First-principles data

crystal, symmetry, functional, remark, E_form [eV atom⁻¹]
Sc2AlAs3, P-6m2, r2SCAN, doubtful: it includes the strain energy of another functional's geometry, -1.0
tetragonal Cu2LiO4Sc, P4/mmm, PBE, -, -1.6
trigonal Ni2Rh, P-3m1, PBEsol, -, 0.1
trigonal C2HfSi, P3m1, PW91, doubtful: it includes the strain energy of another functional's geometry, -0.2
trigonal ordered Ga0.5In0.5Sb, P3m1, PET-MAD-S 1.6 (machine-learned potential), -, -0.2
hexagonal Fe7Si4, P-6m2, LDA, doubtful: it includes the strain energy of another functional's geometry, -0.4
cubic Ga7Pt3, Im-3m, SevenNet-0 (machine-learned potential), -, -0.5
Ni2AgSn, Fm-3m, PBE, -, 0.0
LaCr4Fe5Ge4, I4/mcm, PBE, -, -0.1
In5P2Sb3, R3m, PBEsol, -, -0.1
Fe2CoNi, Pmmm, LDA, doubtful: it includes the strain energy of another functional's geometry, 0.0
orthorhombic GeO8SiSn2, Cmm2, LDA, doubtful: it includes the strain energy of another functional's geometry, -2.2